Simulation summary

HSE06 hybrid DFT predicts that a N–Ba defect pair (NO–BaHf) in baddeleyite-type hafnium oxide has a net magnetic moment of the defect with charge +2 of 1 μ_B, a net magnetic moment of the defect with charge -1 of 0 μ_B and a net magnetic moment of the defect with charge -3 of 0 μ_B.